| Compound | Symmetry | System | Method | Remark | Principal ¹⁸¹Ta hyperfine value (smallest in size) [MHz] | Principal ¹⁸¹Ta hyperfine value (middle in size) [MHz] | Principal ¹⁸¹Ta hyperfine value (largest in size) [MHz] |
|---|---|---|---|---|---|---|---|
| HfZrO4 | Pc | Ta on Hf's site, polar orthorhombic phase, Hf and Zr in alternate (001) planes, charge 0, spin 1/2, about C1 symmetry, nucleus: Ta with 7 O at 2.03 to 2.27 Å, part of the defect and with the most spin | hybrid DFT (HSE06) | transition-metal guests' couplings missed their lab check; much of the isotropic part may be the PAW potential's error; the PAW potential made test molecules' isotropic parts too large; the orbital term is left out, and may be large; the isotropic part lacks core polarization; in a test radical the isotropic part was over 25% off the all-electron value | -354 | -427 | -619 |